{"formula": "CuAlS2, doped with 10^15 cm⁻³ Zn, grown at 500 °C with anion share 1 and copper share 1", "xc": "HSE (33% exact exchange)", "acceptor transition level relative to the VBM [eV]": 0.292}
{"formula": "lithium-doped Cu2O with a dopant concentration of 10^18 cm⁻³, annealed at 400 °C after growth at 1100 °C, an anion share of 0.7 and a hydrogen partial pressure of 10^−2 bar", "xc": "HSE06 with PBEsol spin-orbit and vibrational shifts", "remark": "hydrogen from H2 or its compound with the anion, whichever gives it the lower chemical potential", "acceptor transition level relative to the VBM [eV]": 0.145}
{"formula": "solid solution of 30 mol% AlN in GaN, Mg-doped at a level of 10^16.8 cm⁻³, after growth at 1000 °C with anion share 1", "xc": "VASP (PBEsol with hybrid band edges)", "acceptor transition level relative to the VBM [eV]": 0.736}
{"formula": "ZnTe, doped with 10^18.62 cm⁻³ As and 10^18.5 cm⁻³ Al, grown at 1000 °C with anion share 0.66", "xc": "HSE (33% exact exchange) with PBEsol spin-orbit shift", "acceptor transition level relative to the VBM [eV]": 0.0481}
{"formula": "ZnTe with 10% CdTe, doped with 10^19.3 cm⁻³ Li, grown at 1000 °C with anion share 0.9", "xc": "HSE (33% exact exchange) with PBEsol spin-orbit shift", "acceptor transition level relative to the VBM [eV]": 0.0452}
{"formula": "AlSb, doped with 10^19 cm⁻³ Zn, grown at 800 °C with anion share 0.5", "xc": "HSE (33% exact exchange) with PBEsol spin-orbit shift", "acceptor transition level relative to the VBM [eV]": 0.0337}
{"formula": "4H-SiC, doped with 10^19.55 cm⁻³ Al, grown at 1950 °C with anion share 1 and 10^−1 bar of hydrogen", "xc": "HSE06 with charged-cell correction", "remark": "hydrogen from H2 or its compound with the anion, whichever gives it the lower chemical potential", "acceptor transition level relative to the VBM [eV]": 0.213}
{"formula": "cadmium-doped GaN with a dopant concentration of 10^15.5 cm⁻³, annealed at 800 °C after growth at 800 °C, an anion share of 1 and a hydrogen partial pressure of 10^0 bar", "xc": "VASP (PBEsol with hybrid band edges)", "remark": "hydrogen from H2 or its compound with the anion, whichever gives it the lower chemical potential", "acceptor transition level relative to the VBM [eV]": 1.04}
{"formula": "magnesium-doped GaN with a dopant concentration of 10^15.5 cm⁻³, annealed at 800 °C after growth at 800 °C, an anion share of 1 and a hydrogen partial pressure of 10^0 bar", "xc": "VASP (PBEsol with hybrid band edges)", "remark": "hydrogen from H2 or its compound with the anion, whichever gives it the lower chemical potential", "acceptor transition level relative to the VBM [eV]": 0.529}
{"formula": "beryllium-doped GaAs with a dopant concentration of 10^19.2 cm⁻³, annealed at 400 °C after growth at 900 °C, an anion share of 0.7 and a hydrogen partial pressure of 10^−1 bar", "xc": "HSE (33% exact exchange) with PBEsol spin-orbit shift", "acceptor transition level relative to the VBM [eV]": 0.0205}
{"formula": "aluminum-doped GeO2 with a dopant concentration of 10^18.3 cm⁻³, annealed at 800 °C after growth at 1000 °C, an anion share of 0.9 and a hydrogen partial pressure of 10^−0.5 bar", "xc": "HSE (33% exact exchange) with charged-cell correction", "remark": "hydrogen from H2 or its compound with the anion, whichever gives it the lower chemical potential", "acceptor transition level relative to the VBM [eV]": 0.692}
{"formula": "CuGaO2, doped with 10^20.6 cm⁻³ Mg, grown at 880 °C with anion share 0.7 and copper share 1", "xc": "Our DFT code (r2SCAN)", "acceptor transition level relative to the VBM [eV]": 0.452}
{"formula": "zinc-doped GaP with a dopant concentration of 10^17.2 cm⁻³, annealed at 500 °C after growth at 500 °C, an anion share of 0 and a hydrogen partial pressure of 10^−2 bar", "xc": "HSE (33% exact exchange) defect calculations", "acceptor transition level relative to the VBM [eV]": 0.0474}
{"formula": "WS2, doped with 10^20.7 cm⁻³ Nb, grown at 1100 °C with anion share 0.8", "xc": "HSE06 with PBEsol spin-orbit shift", "acceptor transition level relative to the VBM [eV]": 0.177}
{"formula": "Li-doped (10^19 cm⁻³) CuInSe2 alloyed with 30% CuGaSe2 and grown at 580 °C with an anion share of 0.9 and a Cu share of 0.75", "xc": "Our DFT code (r2SCAN)", "acceptor transition level relative to the VBM [eV]": 0.0393, "log10 of the compensating charge density in e/cm³": 17.82, "supersaturation (μ − μ_sat) [eV]": -0.460}
{"formula": "10^20.44 cm⁻³ Ga-doped germanium grown at a temperature of 900 °C", "xc": "HSE (25% exact exchange in Si, 33% in Ge)", "acceptor transition level relative to the VBM [eV]": 0.00983}
{"formula": "solid solution of 40 mol% MoSe2 in WSe2, Nb-doped at a level of 10^20.6 cm⁻³, after growth at 1100 °C with anion share 0.65", "xc": "HSE06 with charged-cell correction", "acceptor transition level relative to the VBM [eV]": 0.144}
{"formula": "lithium-doped CuGaSe2 with a dopant concentration of 10^20.7 cm⁻³, annealed at 350 °C after growth at 350 °C, an anion share of 1, a copper share of 0.6 and a hydrogen partial pressure of 10^−2 bar", "xc": "Our DFT code (r2SCAN)", "acceptor transition level relative to the VBM [eV]": 0.0408}
{"formula": "sodium-doped SnS with a dopant concentration of 10^19.82 cm⁻³, annealed at 275 °C after growth at 700 °C, an anion share of 1 and a hydrogen partial pressure of 10^−2.5 bar", "xc": "HSE (33% exact exchange)", "remark": "hydrogen from H2 or its compound with the anion, whichever gives it the lower chemical potential", "acceptor transition level relative to the VBM [eV]": 0.00140}
{"formula": "zinc-doped GaSb with a dopant concentration of 10^20.56 cm⁻³, annealed at 350 °C after growth at 700 °C, an anion share of 0.6 and a hydrogen partial pressure of 10^−3 bar", "xc": "Our DFT code (r2SCAN)", "acceptor transition level relative to the VBM [eV]": 0.0106, "log₁₀ solid solubility (cm⁻³)": 20.77}
{"formula": "ZnTe with P impurities at 10^17 cm⁻³, grown at 900 °C under conditions corresponding to 0.4 on a scale from anion-poor (0) to anion-rich (1)", "xc": "HSE (33% exchange) with PBEsol spin-orbit shift", "acceptor transition level relative to the VBM [eV]": 0.0447}
{"formula": "CuI with Na impurities at 10^17 cm⁻³, grown at 200 °C under conditions corresponding to 0.77 on a scale from anion-poor (0) to anion-rich (1)", "xc": "HSE (33% exact exchange) with PBEsol spin-orbit shift", "acceptor transition level relative to the VBM [eV]": 0.150}
{"formula": "Ge with 10% Si, doped with 10^20.47 cm⁻³ Ga, grown at 900 °C", "xc": "HSE (25% exact exchange in Si, 33% in Ge)", "acceptor transition level relative to the VBM [eV]": 0.0140}
{"formula": "900 °C-grown Si_(1−x)Ge_x:Ga (x = 47%, Ga concentration 10^19.5 cm⁻³)", "xc": "HSE (25% exact exchange in Si, 33% in Ge)", "acceptor transition level relative to the VBM [eV]": 0.0318}